Simulation summary

Q: What does rev-vdW-DF2 give for Ir₄Zr₄Si₃Ge [Pm, no. 6]?
A: The D(E) averaged from about 0.4 eV below to about 0.4 eV above EF is 0.534 states/eV per atom.

Task: estimate the LDA result for PtIrRuMo₃ [Amm2, no. 38] (-2.4% uniaxial strain along [001]).
Answer: D(E) averaged from about 0.4 eV below to about 0.4 eV above EF 0.802 states/eV per atom

Q: What does r2SCAN give for FeTe (iron(II) telluride) [Cmcm, no. 63]?
A: The D(E) averaged from about 0.4 eV below to about 0.4 eV above EF is 0.721 states/eV per atom and the maximum local spin moment is 2.185 μB.
In experiments on FeTe (P4/nmm), the ordered moment is 2.3 μB (for Fe, approximate).

Task: estimate the HSE12 result for MnNi5Al [P4/mmm] (remark: not the ground state; doubtful: it relaxed to a cell whose proportions differ from the given one's by over 8%).
Answer: D(E) averaged from about 0.4 eV below to about 0.4 eV above EF 0.305 states/eV per atom, spin polarization near EF -28.72 % and maximum local spin moment 4.454 μB